First-principles data

Task: estimate the r2SCAN on HSE06 geometries result for Hf-site Sn (Sn_Hf) in m-HfO2 (charge +1, spin 1/2, about C1 symmetry, nucleus: O with 2 Hf at 2.05 to 2.08 Å and 1 Sn at 2.10 Å, 2.71 Å from the atom with the most spin).
Answer: ¹⁷O nuclear quadrupole coupling e²Qq/h -1.26 MHz and spin density integrated over the atom's Voronoi cell 0.062 electrons